DFT results

Q: What does r²SCAN give for a Hf_Nb center in β-W-type Nb3In (on 1 of 24 sublattice sites)?
A: The lattice constant a is 5.320 Å, the mean distance from the doped site to its 14 nearest neighbours is 3.118 Å and the change in volume per atom is 0.745 %.

Q: What does r²SCAN give for a Te_I center in Ba2MgS2I2 (I4/mmm) (on 1 of 18 sublattice sites)?
A: The lattice constant a is 4.996 Å, the lattice constant c is 17.99 Å, the mean distance from the doped site to its nearest neighbour is 2.910 Å and the change in volume per atom is -0.273 %.

Task: estimate the r²SCAN result for a Mg_In center (site 4 of 4) in In4Ga2N3As3 (P3m1) (on 1 of 16 sublattice sites).
Answer: lattice constant a 3.766 Å, lattice constant c 19.16 Å, mean distance from the doped site to its nearest neighbour 2.000 Å and change in volume per atom -1.337 %

Q: What does r²SCAN give for Mg5ZnIn2 (C2/m)?
A: The lattice constant a is 6.272 Å, the lattice constant b is 6.272 Å and the lattice constant c is 9.250 Å.

Task: estimate the r²SCAN result for an O_S center in Cd4SSe2Te (Amm2) (on 1 of 4 sublattice sites).
Answer: lattice constant a 4.326 Å, lattice constant b 8.683 Å, lattice constant c 12.22 Å, mean distance from the doped site to its 4 nearest neighbours 2.279 Å and change in volume per atom -2.630 %

Task: estimate the r²SCAN result for a P_S center (site 3 of 3) in Ag2GaS3 (Cc) (on 1 of 24 sublattice sites).
Answer: lattice constant a 6.786 Å, lattice constant b 12.14 Å, lattice constant c 6.691 Å, mean distance from the doped site to its 4 nearest neighbours 2.390 Å and change in volume per atom -0.145 %

Task: estimate the r²SCAN result for Mo2Ru2CN (Pm).
Answer: lattice constant a 4.920 Å, lattice constant b 2.904 Å and lattice constant c 5.120 Å

Q: What does HSE06 give for a Se_S center in GeS2 (I-42d) (on 1 of 32 sublattice sites)?
A: The lattice constant a is 5.742 Å, the lattice constant c is 9.029 Å, the mean distance from the doped site to its 2 nearest neighbours is 2.350 Å and the change in volume per atom is 0.531 %.

Q: What does r²SCAN give for Ag2FeSnSe4 (Pmn2_1)?
A: The lattice constant a is 8.217 Å, the lattice constant b is 7.379 Å and the lattice constant c is 6.943 Å.

Q: What does r²SCAN give for Hf4ZnAlN2 (P-6m2)?
A: The lattice constant a is 3.203 Å and the lattice constant c is 14.01 Å.

Task: estimate the HSE06 result for Cu substituting for Mg (site 1 of 3) in Mg3Sc2SiO8 (Cm) (1 in 6).
Answer: lattice constant a 16.46 Å, lattice constant b 3.263 Å, lattice constant c 5.698 Å, mean distance from the doped site to its 4 nearest neighbours 1.998 Å and change in volume per atom -0.073 %

Task: estimate the r²SCAN result for SnSi7Ge8 (P-42m).
Answer: lattice constant a 5.612 Å and lattice constant c 11.22 Å

Task: estimate the r²SCAN result for Hf substituting for Zr in ZrPdSi (Pnma) (1 in 8).
Answer: lattice constant a 6.635 Å, lattice constant b 3.887 Å, lattice constant c 7.613 Å, mean distance from the doped site to its 15 nearest neighbours 3.057 Å and change in volume per atom -0.303 %

Task: estimate the HSE06 result for a Cs_K center in K2P2O5F2 (C2/c) (on 1 of 8 sublattice sites).
Answer: lattice constant a 13.14 Å, lattice constant b 7.938 Å, lattice constant c 7.375 Å, mean distance from the doped site to its 7 nearest neighbours 3.078 Å and change in volume per atom 4.383 %

Q: What does r²SCAN give for Mg8ScPt6 (R-3)?
A: The lattice constant a is 7.700 Å and the lattice constant c is 16.31 Å.

Task: estimate the r²SCAN result for ZrTa4C5 (I4/mmm).
Answer: lattice constant a 3.189 Å and lattice constant c 22.50 Å